## HfV5C3N3 (space group P3m1)
HSE03+SOC results
computed bandgap: 0.00 eV

## ZnSrAsH (space group P3m1, no. 156)
HSE06 results
volume: 18.7 Å^3/atom

## Zn4Si3GeN8 (space group P1, no. 1), at a pressure of 1.5 GPa
LDA results
computed lowest direct band-gap energy E_dir: 3.507 eV

## SeTe2 (space group P1)
SCAN+rVV10 results
volume: 30.7 Å^3/atom

## W7Mo2 (space group P-3m1, no. 164)
PBEsol results
volume: 15.6 Å^3/atom

## CaHAs (space group Pnma, no. 62)
PET-MAD-S 1.6 (machine-learned potential) results
Hill shear modulus: 27.79 GPa
VRH Young's modulus: 69.06 GPa
ν_VRH: 0.242
longitudinal wave velocity of the polycrystalline aggregate: 4.917 km/s
speed of sound (shear waves, polycrystal): 2.867 km/s
Debye temperature Θ_D from the average sound velocity: 354.9 K

## Cs2K2SSe (space group P4mm, no. 99)
AK13 results
remark: doubtful
average electron effective mass: 0.78 m_0

## In3BN2P2 (space group P-4m2, no. 115), ε_biax = +0.75% in the (001) plane
PET-OMAD-S (machine-learned potential) results
lowest optical phonon frequency at Γ (imaginary shown as negative): 73.98 cm-1